Calculated properties

When the antipolar Pbca phase of ZrO$_2$ with Nd substituted on 6.25% of the cation sites and 1.56% of the O sites vacant for charge compensation (-2% biaxial strain relative to the polar phase's (001) plane, lowest-energy orientation for this phase, one Zr$_{30}$Nd$_2$O$_{63}$ SQS cell) is calculated with PBEsol (remark: not checked against measurements), the energy relative to the polar orthorhombic Pca2_1 film is -32.9 meV per formula unit.
We ran LAK on r²SCAN geometries on an O atom (bonded to 1 In and 2 Ga; 3.21 Å from the defect) at interstitial H (charge +1; as a hydroxyl; nearest metals Ga at 2.4 Å, Ga at 2.4 Å, Ga at 3.0 Å, Ga at 3.1 Å and In at 3.4 Å) in non-crystalline In-Ga oxide of metal composition In:Ga = 1:2 (remark: such values missed their lab check; a learned potential made the glass) and found that its ¹⁷O quadrupole coupling C_Q (eQV_zz/h) is 4.16 MHz.
We ran r²SCAN on (100) cleavage with P replacing Mo atoms at the fracture plane in cubic Mo in Im$\bar{3}$m, No. 229 (P areal density 2.52 nm⁻², i.e. 1 per 4 in-plane primitive cells, uncharged cell, interlayer spacing 1.58 Å at the cut) (remark: this method missed its lab check; r2SCAN probably overstates the clean faces' magnetism) and found that its segregation energy per P atom from the bulk to the relaxed fracture surface (negative for an embrittler) is -2.24 eV and its relative change in relaxed cleavage energy compared with the pristine crystal is -13.3 %.
We ran HSE06 ΔSCF on r²SCAN+rVV10 geometries on an N atom (bonded to 2 C and Hf, and to Si of the surface; one of 2 alike) of intact adsorbed HfCp(NMe2)3 on dried amorphous SiO2, with strained, exposed Si and 1.4 free OH per nm² (coverage 0.69 per nm²) (remark: not checked against measurements; one small patch, and a learned potential made the glass; the surface is metastable, as it has a lower form; partly dissociated, with a bond stretched by over 18%) and found that its nitrogen 1s core-electron binding-energy shift relative to N bonded to 2 C and Hf in gaseous HfCp(NMe2)3, averaged over 3 such atoms is 2.11 eV.
We ran r²SCAN on the (100) surface of TaN in Fm-3m (15.4 Å slab, with a stepped cut in a cell of 3.11 × 6.22 Å, on one of the slab's two faces, for the Ta atom 2.33 Å below the outermost atom) (remark: in r2SCAN the structure is unstable, or nearly so, even before it's strained; may depend on the slab's thickness; r2SCAN probably overstates the clean faces' magnetism; the clean faces are a reconstruction, which may need heat to form; the slab has begun to turn into another phase) and found that its q$_{Bader}$ is 1.10 e and its shortest Ta-N interatomic distance is 2.213 angstrom.
We ran r²SCAN+rVV10 on a shorted metal-ferroelectric-metal structure of Pca2_1 Hf$_{0.5}$Zr$_{0.5}$O$_2$(001) with O-terminated RuO$_2$(100) as top and bottom electrodes (8 cation planes thick, ordered alloy, rutile RuO2 strained to fit the film, abrupt single-domain model, polarization counted from cubic fluorite, with 1/2 H added for each outermost cation at its top interface, polarized toward the top interface) (remark: the same calculation in HSE06 missed its lab check; an electrode reconstructed; sensitive to spin) and found that its electron injection barrier at the electrode from which the polarization points away is 3.61 eV, its E$_C$ − E$_F$ at the interface that the polarisation points towards is 2.24 eV, its p-type SBH (polarization away from the interface) is 0.99 eV and its hole barrier height for polarization directed toward the interface is 2.36 eV.
We ran rev-vdW-DF2 on the reaction Ir(EtCp)(chd)* → Ir(cyclo[CH2CHCHCHCHCH])(EtCp)* + H* on Ir(100) (chd: 1,3-cyclohexadiene) (remark: this method missed its lab check) and found that its E$_a$,app (from the gas-phase reactant) is -0.90 eV.
We ran binary-encounter-Bethe (BEB) theory on G0W0 levels//ωB97X-D3(BJ) on gaseous SnF4(PMe3) (name: tetrafluoro(trimethylphosphine)tin) (remark: not checked against measurements) and found that its energy of the electron-impact ionisation cross-section maximum is 88 eV.
When an H atom (of a hydroxyl; nearest O at 0.977 and 1.96 Å; its O has Zn at 2.03 Å (which has 5 O), In at 2.23 Å (5 O)) at two interstitial H from a split H2 (charge 0; as one H on metal and a hydroxyl; the metals nearest to either H are Zn at 1.6 Å, Zn at 1.7 Å, Zn at 2.5 Å, Zn at 2.5 Å and In at 2.7 Å) in non-crystalline In-Zn oxide of metal composition In:Zn = 1:3 is calculated with LAK on r²SCAN geometries (remark: such values missed their lab check, which had only other elements; a learned potential made the glass; includes a lasting rearrangement of the glass), the C_Q(²H) is 0.260 MHz and the η (EFG) is 0.01.
We ran r²SCAN+rVV10 on Sn(NMe2)4 adsorbed on GaN(0001), with NH2 on three in four of the top Ga atoms and NH3 on the rest (coverage 0.95 per nm², intact) (remark: the slab has an unscreened polarization field) and found that its surface deformation energy is 0.02 eV, its adsorbate distortion energy is 0.03 eV, its adsorbate-slab interaction energy, excluding deformation energies is -0.76 eV and its nonlocal dispersion contribution to the adsorption energy is -0.53 eV.
We ran ωB97X-D3(BJ) on WBr4Cl + HCl → WBr3Cl2 + HBr (gas-phase protonolysis) and found that its length of the newly formed W–Cl bond in the first product is 2.30 angstrom, its Mayer bond index for the W-Cl bond formed in the first product is 1.12, its Hirshfeld atomic charge of tungsten in product 1 is 0.44 e, its new H–Br bond length in the second product is 1.42 angstrom and its MBO of the newly formed H–Br bond in product 2 is 0.99.
We ran PBEsol on amorphous W48Si12C40 (melt-quenched) (remark: some light atoms bonded to each other; a learned potential made the glass) and found that its dens. is 13.3 g/cm3.
We ran PBE0-D3(BJ)/SMD//B3LYP-D4 on Ge–O bond cleavage in Ge(OH)$_3$-OH via acid hydrolysis with H$_3$O⁺ in water (extra explicit waters: 3, etchant: 1 M, mechanism: associative) (remark: this method missed its lab check; the change with temperature is unreliable; probably too high, as the hydronium must stay beside the bond) and found that its lg(k/s⁻¹) per bond from Eyring theory at 80 °C and c(etchant) = 1 mol/L is 4.4 and its lg(k/s⁻¹) per bond from Eyring theory at 160 °C and c(etchant) = 1 mol/L is 4.0.
We ran LAK on r²SCAN geometries on a Ga atom (neighbours O at 1.85, 1.85 and 2.03 Å; nearest metal In at 3.17 Å; 3.23 Å from the defect) with the most spin in its sphere at an O vacancy holding one H (charge 0; as H on metal; the missing O was bonded to 2 In and 2 Zn; nearest metals Zn at 1.8 Å, In at 2.1 Å, Zn at 2.5 Å, In at 2.5 Å and Zn at 3.7 Å) in non-crystalline In–Ga–Zn oxide with [In]:[Ga]:[Zn] = 3:1:1 (remark: not checked against measurements; a learned potential made the glass; it may ionize in a larger cell; the isotropic part lacks core polarization; this form is never the stable one in HSE06) and found that its ⁶⁹Ga isotropic HFC constant is 3847 MHz, its gallium-69 principal hyperfine value of least magnitude is 3766 MHz, its intermediate-magnitude principal value of the ⁶⁹Ga hyperfine tensor is 3767 MHz and its gallium-69 principal hyperfine parameter A of largest magnitude is 4007 MHz.
When Cd on the Sn site (CdSn) in rutile SnO$_2$ in P4$_2$/mnm, No. 136 (spin-polarized, total moment 1 μB at charge state -1 and 0 μB at charge state -2) is calculated with HSE06 (remark: such values missed their lab check), the ΔE$_{rel}$ at q = -1, initial geometry q = -2 is 0.61 eV, the dimensionless Huang–Rhys coupling constant S for the defect relaxing in charge state -1 from its charge -2 geometry is 12, the effective phonon energy ħΩ in charge state -1, along the -1/-2 configuration coordinate is 39 meV, the ΔE$_{rel}$ at q = -2, initial geometry q = -1 is 0.66 eV, the dimensionless Huang–Rhys coupling constant S for the defect relaxing in charge state -2 from its charge -1 geometry is 13 and the effective phonon energy ħΩ in charge state -2, along the -1/-2 configuration coordinate is 42 meV.
When the aqueous conversion of [Bi(C6H4O7)(H2O)3]⁻ (pentagonal pyramidal, singlet, ligand bound by 1 alcohol O and 2 carboxyl O) to [Bi(C6H4O7)(H2O)4]⁻ (capped trigonal prismatic, singlet, ligand bound by 1 alcohol O and 2 carboxyl O) (balanced by liquid water; ligand, in any protonation state: citrate) is calculated with ωB97M-V/SMD//B3LYP-D4 with 12 explicit outer waters and a learned potential's vibrations (remark: not checked against measurements; unsure by about 10 kJ/mol), the standard Gibbs free energy change at 25 °C is 4.0 kJ mol⁻¹.
We ran rev-vdW-DF2 on atomic nitrogen incorporated interstitially just below the Si-terminated (021) facet of ZrSi$_2$ (axes c < a < b, the most weakly bound atom of an adsorbed layer of 4.9 N atoms/nm² (3 per cell), with the others left on the surface, most stable site 2.58 to 5.16 Å deep) and found that its Δr$_{max}$ of the host atoms (due to all N in the cell) is 0.42 angstrom and its substrate deformation energy per supercell caused by all its N atoms is 1.68 eV.
When the ligand transfer F* + AlCl2(CH3) → Cl* + AlFCl(CH3), which hands Cl to a top Al atom (originally bonded to 4 F and 2 O) on amorphous AlOF (1.39 nm² cell) is calculated with ωB97M-V//r²SCAN+rVV10 (remark: not checked against measurements; one site of one small amorphous model; the starting site has a lower form), the adsorption energy before reaction (negative if bound) is -1.70 eV, the reaction energy from the separated reactants to the separated products is 0.04 eV, the ΔE$_{rxn}$ (separated reactants → adsorbed products, before desorption) is -1.46 eV and the reaction energy of the product desorption step is 1.50 eV.
When cubic Mo$_3$Si in Pm$\bar{3}$n, No. 223 (Cr$_3$Si structure, sheared on the (011) plane in the [100] direction, all other stresses zero) is calculated with PBEsol, the Cauchy shear stress τ under 21% shear deformation is 21.0 GPa and the Cauchy shear stress τ under 24.5% shear deformation is 22.7 GPa.
We ran HSE06 on the B–La complex (BSi–LaHf) in tetragonal HfSiO$_4$ in I4$_1$/amd, No. 141 (energetically preferred configuration in each charge state) (remark: not checked against measurements) and found that its defect relaxation volume for q = 0 is 12.3 Å3, its biaxial strain coefficient of the formation energy, (001) plane, tensile strain positive, charge state q = 0 is -179 meV/%, its lowest slope of formation energy vs. tensile strain among defect orientations, uniaxial stress along [100], charge 0 is -86 meV/% and its maximum ∂E$_{form}$/∂ε over orientations, uniaxial tension along [100] with lateral relaxation, charge state 0 is -84 meV/%.
We ran transition-state theory on RPBE with r²SCAN+rVV10's prefactor on a single In adatom on Zn(0001) (remark: the same calculation in r2SCAN+rVV10 missed its lab check on barriers; only a scale, as the barrier is under 3 kT) and found that its hopping rate per path in the easiest direction at 25 °C is 4.6e+11 s⁻¹, its hopping rate per path in the easiest direction at 100 °C is 5.1e+11 s⁻¹, its hopping rate per path in the easiest direction at 250 °C is 5.7e+11 s⁻¹ and its hopping rate per path in the easiest direction at 400 °C is 6.1e+11 s⁻¹.
When N on O's site in ZrSiO4 in I41/amd (net spin 2 μB at charge +3 and 1 μB at charge +2, in a metastable form at charge +2) is calculated with HSE06 (remark: one charge is never the lowest (negative U); the same atoms are lower as another defect; such energies were too low in their lab check), the vertical emission energy for radiative electron capture at charge state +3 is 2.88 eV, the vertical optical ionization energy, electron to the conduction band, initial charge state +2 is 6.35 eV, the vertical emission energy for radiative capture of a hole by the defect in charge state +2 is 0.10 eV and the Franck-Condon photoionization energy for hole release from charge +3 is 3.58 eV.
We ran TASK on r²SCAN geometries on MgZnO$_2$ (Pmc2₁) with 12.5% Ce substitution for Zn (2.6×10²¹ cm⁻³) (ordered alloy, periodically repeated neutral dopants, lattice constants fixed at the undoped r2SCAN values, no SOC) (remark: not checked against measurements; its carriers are neither clearly free nor bound) and found that its mean energy of the lowest majority-spin Ce f level in the conduction band (above the valence band edge) is 4.85 eV, its bottom of the lowest majority-spin Ce f level in the conduction band (above the valence band edge) is 4.66 eV, its top of the lowest majority-spin Ce f level in the conduction band (above the valence band edge) is 5.28 eV, its filling of the lowest majority-spin Ce f level in the conduction band is 81 % and its share on Ce of the lowest majority-spin Ce f level in the conduction band is 87 %.
We ran HISS on W on Ga's site with added H near the interface of amorphous Al2O3 on β-Ga2O3(-201) (at a depth of 7.0 Å inside the β-Ga$_2$O$_3$, measured from interface 1) (remark: one site in one model; not checked against measurements) and found that its detachment energy of hydrogen as a free atom, with the charge state staying at 0 is 0.87 eV and its binding energy (positive if bound) relative to a free H atom (Fermi level at the CBM of β-Ga2O3) is 0.87 eV.